First-principles data

Task: estimate the optB88-vdW//rev-vdW-DF2 result for Al(CH3CH(CH3)O)Cl2/Al3Ti(110) (Al-terminated) (remark: the same calculation in rev-vdW-DF2 missed its lab check on binding energies).
Answer: adsorption Gibbs free energy ΔG_ads(T, p) at T = 200 °C and p = 10 Pa, harmonic approximation -1.30 eV, adsorption Gibbs free energy ΔG_ads(T, p) at T = 300 °C and p = 10 Pa, harmonic approximation -1.01 eV and adsorption Gibbs free energy ΔG_ads(T, p) at T = 400 °C and p = 10 Pa, harmonic approximation -0.73 eV

Task: estimate the transition-state theory on optB88-vdW//r2SCAN+rVV10 result for the reaction O-H* + MoCl5 → O-MoCl4* + HCl at a full inhibitor layer of aniline (bound by aniline + OH* → C6H6N* + H2O; 2.7 per nm²), less one molecule per cell, on amorphous TiO2 with 4.1 OH/nm² (1.46 nm² surface unit cell, gas-phase pressure of 10 Pa) (remark: not checked against measurements; from a constrained structure, not a true saddle; its electronic state is in doubt; one patch of a glass that a learned potential made; the products lie above the transition state; with estimated vibrations).
Answer: log10 k_fwd (k_fwd in s⁻¹, adsorbed reactant) at 400 °C 7.5

Q: What does HSE06 give for B migration by the interstitial mechanism in rutile GeO2 [P42/mnm] (path: the lowest for long-range travel along one line, charge +3) (remark: not checked against measurements)?
A: The barrier height for migration is 1.08 eV, the volume of migration, defined as +∂E_m/∂p is 2.0 Å^3, the biaxial strain sensitivity of the activation energy for migration, (001) plane, tension positive is -99 meV/%, the (∂E_m/∂ε)_min over orientations, uniaxial stress along [100], tension positive is -71 meV/% and the upper limit over orientations of the slope of hopping barrier versus tensile strain, uniaxial loading along [100] is 16 meV/%.

Task: estimate the HSE06 result for diffusion of the Sn_Hf-Vac_Hf complex in monoclinic HfO2 (path: the lowest for long-range travel along one line, charge -4) (remark: a rival form or path lies close; not checked against measurements).
Answer: volume of migration, defined as +∂E_m/∂p -1.2 Å^3, biaxial strain sensitivity of the activation energy for migration, (001) plane, tension positive -261 meV/% and strain derivative of the migration barrier for uniaxial stress along [100] (tensile strain positive) -114 meV/%

Q: What does r2SCAN ΔSCF give for an O atom (neighbours Ga at 1.86 Å (which has 4 O), Zn at 1.95 Å (4 O), Zn at 1.97 Å (4 O)) in amorphous In-Ga-Zn oxide (In:Ga:Zn = 2:2:1) (defect-free, quenched sample 5) (remark: not checked against measurements; a learned potential made the glass)?
A: The O 1s core-level shift (CLS) from the mean O binding energy in the pristine film is -0.10 eV.

Q: What does PBEsol give for Cl substitution for Al at the coincidence-lattice interface between Al3Sc(111) and O-terminated α-quartz SiO2(0001) (one solute atom per 0.87 nm², matched at 3:4 surface cells, rotated by 30°, SiO2 strained by 1.7% and 1.7%) (remark: the same calculation in r2SCAN missed its lab check; an idealized interface, with no sites tried inside the SiO2; the partner has distorted; a lower structure may exist; a lower, rearranged form isn't counted; the conductor would break within itself first; the fracture surfaces are metastable; the bare oxygen-rich face may have a lower form)?
A: The Δ(2γ_int) per solute atom in the Rice-Wang model, solute on the Al3Sc fracture surface (negative = embrittling) is -0.25 eV.

Task: estimate the ωB97M-V//ωB97X-D3(BJ) result for the gas-phase dissociation SnCl3(acac) → SnCl2(acac) + Cl (acac: acetylacetonato) (remark: not checked against measurements).
Answer: dissociation energy at 0 K 3.51 eV

Q: What does ωB97X-D3(BJ) give for the pre-reaction complex of the gas-phase protolysis AlH(CH3)2 + H2O2 → Al(CH3)2(OOH) + H2 (multiplicity = 1)?
A: The entropy relative to the separated reactants at 298 K and 1 bar is -162.9 J/(mol K) and the net Hirshfeld charge on the first reactant moiety is -0.18 e.